Calculated properties

A kink in the A-type step on the (111) surface of cubic Ir (Fm-3m) (calculated on vicinal (9 7 13) with 9.1 Å wide terraces and a kink–kink distance of 6.8 Å, no reconstruction) was studied in r²SCAN+rVV10 on rescaled PBEsol geometries (remark: this method missed its lab check; not converged with the slab's thickness or the k-mesh), where its energy cost of forming a single kink equals 259 meV, its estimated mean separation of thermally excited kinks (25 °C, independent-kink approximation) equals 3300 nm, its estimated mean separation of thermally excited kinks (200 °C, independent-kink approximation) equals 79 nm and its estimated mean separation of thermally excited kinks (400 °C, independent-kink approximation) equals 12 nm.